Simulation summary

C₂InSc₃ (No. 194) / r2SCAN / free-carrier plasma frequency 3.71 eV / rms Fermi velocity ⟨v_F²⟩^(1/2) 6.48 ×10⁵ m/s / interconnect figure of merit ρλ 31.1 ×10⁻¹⁶ Ω m² / plasma frequency along the direction where it is lowest 0.64 eV / max. plasma freq. 4.52 eV / ρλ product along the best axis 21.5 ×10⁻¹⁶ Ω m²
C₈H₁₄O₁₂Zn (No. 2) / r²SCAN with spin–orbit coupling / magnitude of the valence-band spin splitting 0.00 meV / linear spin-splitting coefficient for holes 0.00 eV Å / conduction-band spin splitting 0.00 meV / spin-splitting coefficient α for conduction electrons 0.00 eV Å
Cs3KW2S8 (P-3m1) / r²SCAN+rVV10 / energy above hull (E_hull) 43 meV atom⁻¹ / cohesive energy Ec 4.35 eV/atom / ρ_calc 3.79 g/cm3 / SOC-corrected formation energy -1.148 eV/atom
InMg₃ (No. 194) / r2SCAN / 11 component of the elastic stiffness tensor in Voigt notation 71.1 GPa / 12 component of the elastic stiffness tensor in Voigt notation 32.8 GPa / 13 component of the elastic stiffness tensor in Voigt notation 33.2 GPa / 33 component of the elastic stiffness tensor in Voigt notation 59.8 GPa / 44 component of the elastic stiffness tensor in Voigt notation 9.6 GPa
Sc₃TiZr (No. 38) / r2SCAN / magnetic moment 0.03 μB/atom
Cl₄CoTl (No. 2) / r²SCAN+U+rVV10 / energy above hull (E_hull) 160 meV atom⁻¹ / ρ_calc 4.04 g/cm3 / SOC-corrected formation energy -0.828 eV/atom
C₆H₉IS₃ (No. 2) / r²SCAN+rVV10 / G-modulus 4.0 GPa / tensile modulus 10.7 GPa / Poisson's ratio σ 0.33 / ρ_calc 1.98 g/cm3 / bulk modulus B 10.1 GPa / elastic anisotropy index Aᵁ 4.7
InNbTi (No. 194) / r2SCAN / partial DOS of Ti 3d states at EF per eV and Ti atom 0.59 / partial DOS of Nb 4d states at EF per eV and Nb atom 0.68 / partial DOS of In 5s states at EF per eV and In atom 0.010 / partial DOS of In 5p states at EF per eV and In atom 0.079
La2Pt3Ge4Si (P-4m2) / r2SCAN / partial DOS of La 5d states at EF per eV and La atom 0.41 / partial DOS of La 4f states at EF per eV and La atom 0.096 / partial DOS of Pt 5d states at EF per eV and Pt atom 0.23 / partial DOS of Ge 4s states at EF per eV and Ge atom 0.060 / partial DOS of Ge 4p states at EF per eV and Ge atom 0.28 / partial DOS of Si 3p states at EF per eV and Si atom 0.13
BaCuScTe2S (Cmcm) / r²SCAN+rVV10 shifted to the HSE06 gap / zero-frequency electronic refractive index 2.91 / high-frequency dielectric constant ε∞ 8.50 / RI at 589 nm 3.35 / static electronic birefringence 0.136 / optical birefringence at 589 nm 0.161 / optical absorption edge at 1 μm⁻¹ (direct transitions only) 1.51 eV
ordered La₃BiTe₀.₅Se₁.₅ (No. 12) / r²SCAN+rVV10 / calculated band gap Eg 0.00 eV
Rh₇Sn₃ (No. 12) / r2SCAN / free-carrier plasma frequency 2.76 eV / rms Fermi velocity ⟨v_F²⟩^(1/2) 2.83 ×10⁵ m/s / interconnect figure of merit ρλ 19.8 ×10⁻¹⁶ Ω m² / plasma frequency along the direction where it is lowest 2.39 eV / max. plasma freq. 2.94 eV / ρλ product along the best axis 17.4 ×10⁻¹⁶ Ω m²